clean (1-102) facet of α-phase Al₂O₃, ordered monolayer of the sulfonic acid C4H10O3S (R-SO3H → RSO3* + H*, R = butyl, H* on a surface anion), areal density 4.11 nm⁻², 1-molecule supercell | rev-vdW-DF2 (remark: this kind of calculation missed its lab check) | monolayer thickness (from the uncoated surface's top atom to the molecules', not counting H): 6.3 Å
bare NiAl(110), ordered monolayer of the thiol C11H22S (R-SH → RS* + ½ H2, R = undec-10-enyl), 3.46 molecules per nm², 2 per cell | rev-vdW-DF2 (remark: this kind of calculation missed its lab check) | monolayer thickness (from the uncoated surface's top atom to the molecules', not counting H): 10.1 Å
clean RuAl(110) surface, ordered monolayer of the alkyne C20H38 (R-C≡CH → RCC* + ½ H2, R = octadecyl), areal density 5.32 nm⁻², 2-molecule supercell | rev-vdW-DF2 (remark: this kind of calculation missed its lab check; r2SCAN+rVV10's magnetism here may be an artefact) | monolayer thickness (from the uncoated surface's top atom to the molecules', not counting H): 22.9 Å
clean AlN(10-10) surface, ordered monolayer of the thiol C11H25NS (R-SH → RS* + H*, R = 11-aminoundecyl, H* on a surface anion), areal density 4.32 nm⁻², 2-molecule supercell | rev-vdW-DF2 (remark: this kind of calculation missed its lab check) | monolayer thickness (from the uncoated surface's top atom to the molecules', not counting H): 13.8 Å
4H-SiC(0001), with one OH on each top Si atom, ordered monolayer of the silanetriol C11H24O3Si (O-H* + R-Si(OH)3 → O-Si(OH)2R* + H2O, R = undec-10-enyl), areal density 4.88 nm⁻², 2-molecule supercell | rev-vdW-DF2 (remark: this kind of calculation missed its lab check; on the hexagonally stacked one of this polytype's two terraces; the silanes aren't cross-linked) | monolayer thickness (from the uncoated surface's top atom to the molecules', not counting H): 14.5 Å
unmodified tungsten (110), ordered monolayer of the phosphonic acid C6H2F5O3P (R-PO(OH)2 → RPO3H* + ½ H2, R = pentafluorophenyl), areal density 2.83 nm⁻², 1-molecule supercell | rev-vdW-DF2 (remark: this kind of calculation missed its lab check) | monolayer thickness (from the uncoated surface's top atom to the molecules', not counting H): 8.7 Å
clean Cu₂O(111) surface, ordered monolayer of the carboxylic acid C8H8O2 (R-COOH → RCOO* + H*, R = benzyl, H* on a surface anion), areal density 4.84 nm⁻², 3-molecule supercell | rev-vdW-DF2 (remark: this kind of calculation missed its lab check; a non-stoichiometric surface may be more stable; not every molecule is bonded to the surface; protons moved, so the layer isn't quite the equation's product; includes a rearrangement of the surface) | monolayer thickness (from the uncoated surface's top atom to the molecules', not counting H): 7.1 Å
unmodified rhodium (111), ordered monolayer of the carboxylic acid C7H5F9O2 (R-COOH → RCOO* + ½ H2, R = 1H,1H,2H,2H-perfluorohexyl), areal density 2.68 nm⁻², 1-molecule supercell | rev-vdW-DF2 (remark: this kind of calculation missed its lab check) | monolayer thickness (from the uncoated surface's top atom to the molecules', not counting H): 9.0 Å